Computed values

acetylacetone (enol) adsorbed on bare monoclinic HfO2(-111), coverage 0.76 per nm², reacted: split into C5H7O2 (on Hf) and H (on O), 1 O-H bond opened by rev-vdW-DF2//r2SCAN+rVV10 (remark: other products may be lower) => E_ads for reactive adsorption from the gas phase (negative if exothermic) -2.43 eV
ClF3 adsorbed on silicon (100)-(2×1) with one NH2 and one H on every dimer, the NH2 groups lined up on the same side of the row, coverage 0.85 per nm², reacted: split into Cl (on Si) and 3 × F (on Si), 3 Cl-F bonds opened by ωB97M-V//r2SCAN+rVV10 (remark: not checked against measurements; other products may be lower) => E_ads for reactive adsorption from the gas phase (negative if exothermic) -11.79 eV
TiBr4 adsorbed on the Ir(111)(2×2)-O surface with O in fcc hollows at 1/4 ML, coverage 0.98 per nm², reacted: split into TiBr3 (on Ir and O) and Br (on Ir), 1 Br-Ti bond opened by rev-vdW-DF2 (remark: not checked against measurements; other products may be lower) => E_ads for reactive adsorption from the gas phase (negative if exothermic) -3.12 eV
MeSH adsorbed on bare Co(0001), coverage 1.19 per nm², reacted: split into CH3S (on Co) and H (on Co), 1 S-H bond opened by RPBE (remark: the same calculation in r2SCAN+rVV10 missed its lab check; other products may be lower) => E_ads for reactive adsorption from the gas phase (negative if exothermic) -1.35 eV
SiH2I2 on the hydroxylated (0001) surface of hexagonal La2O3 carrying 10.0 OH groups per nm², coverage 0.83 per nm², reacted: split into SiH2I (on O) and I (on La), 1 I-Si bond opened by RPBE-D3//r2SCAN+rVV10 (remark: not checked against measurements; one of several forms of this termination; the surface is metastable, as it has a lower form; other products may be lower) => E_ads for reactive adsorption from the gas phase (negative if exothermic) -2.86 eV
CF2 adsorbed on bare NiSi(010), in the setting Pnma, whose b is the shortest axis, coverage 0.89 per nm², reacted: split into CF (on Ni and Si) and F (on Si), 1 C-F bond opened by rev-vdW-DF2 (remark: not checked against measurements; the thin slab distorts; the surface is metastable, as it has a lower form; other products may be lower) => E_ads for reactive adsorption from the gas phase (negative if exothermic) -4.16 eV
HCOOH on the bare surface of amorphous InGaZnO4, coverage 0.86 per nm², reacted: split into CHO2 (on In and Zn) and H (on O), 1 O-H bond opened by rev-vdW-DF2//r2SCAN+rVV10 (remark: not checked against measurements; one small patch, and a learned potential made the glass; other products may be lower) => E_ads for reactive adsorption from the gas phase (negative if exothermic) -1.98 eV
XeF2(ads) on TiN(111) with oxygen termination (1 ML, next nitrogen sites) and an H:O ratio of 1:3 in the terminating layer, H being bound to O, coverage 1.08 per nm², reacted: split into Xe (unbound) and 2 × F (on Ti), 2 Xe-F bonds opened by r2SCAN+rVV10 (remark: not checked against measurements; an idealized termination) => E_ads for reactive adsorption from the gas phase (negative if exothermic) -6.87 eV
MoOCl4 on clean NiAl(110), coverage 1.08 per nm², reacted: split into MoOCl3 (on Al and Ni) and Cl (on Al and Ni), 1 Mo-Cl bond opened by r2SCAN+rVV10 (remark: this method missed its lab check; other products may be lower) => E_ads for reactive adsorption from the gas phase (negative if exothermic) -3.50 eV
HCl adsorbed on bare tetragonal SrTiO3(001), SrO-ended, coverage 0.83 per nm², reacted: split into Cl (on Sr) and H (on O), 1 Cl-H bond opened by r2SCAN+rVV10 (remark: not checked against measurements; the real surface's reconstruction is left out; other products may be lower) => E_ads for reactive adsorption from the gas phase (negative if exothermic) -2.70 eV
ZnEt2 adsorbed on amorphous Al2O3 with 7.2 F per nm², coverage 0.45 per nm², reacted: split into ZnC2H5 (on O) and C2H5 (on Al), 1 Zn-C bond opened by ωB97M-V//r2SCAN+rVV10 (remark: not checked against measurements; one small patch, and a learned potential made the glass; the surface is metastable, as it has a lower form; other products may be lower) => E_ads for reactive adsorption from the gas phase (negative if exothermic) -1.72 eV
HCOOH on a distorted clean cubic TaN(100) surface, coverage 0.65 per nm², reacted: split into CHO2 (on Ta) and H (on N), 1 O-H bond opened by rev-vdW-DF2 (remark: the same calculation in r2SCAN+rVV10 missed its lab check; the thin slab distorts; the surface is metastable, as it has a lower form; other products may be lower) => E_ads for reactive adsorption from the gas phase (negative if exothermic) -2.73 eV
SnCl4(ads) on clean Ru(0001), coverage 0.99 per nm², reacted: split into Sn (on Ru) and 4 × Cl (on Ru), 4 Sn-Cl bonds opened by rev-vdW-DF2 (remark: the same calculation in r2SCAN+rVV10 missed its lab check) => E_ads for reactive adsorption from the gas phase (negative if exothermic) -6.60 eV
F2 adsorbed on Mo(110), with half a layer of O in threefold hollows (2×1), coverage 0.89 per nm², reacted: split into 2 × F (on Mo), 1 F-F bond opened by r2SCAN+rVV10 (remark: not checked against measurements) => E_ads for reactive adsorption from the gas phase (negative if exothermic) -8.21 eV
SiCl4 on clean anatase TiO2(101), coverage 0.86 per nm², reacted: split into SiCl3 (on O and Ti) and Cl (on Ti), 1 Si-Cl bond opened by ωB97M-V//r2SCAN+rVV10 (remark: not checked against measurements; other products may be lower) => E_ads for reactive adsorption from the gas phase (negative if exothermic) -1.67 eV
ZnMe2 adsorbed on bare RuAl(110), coverage 1.00 per nm², reacted: split into ZnCH3 (on Ru) and CH3 (on Al and Ru), 1 Zn-C bond opened by r2SCAN+rVV10 (remark: this method missed its lab check; other products may be lower) => E_ads for reactive adsorption from the gas phase (negative if exothermic) -2.27 eV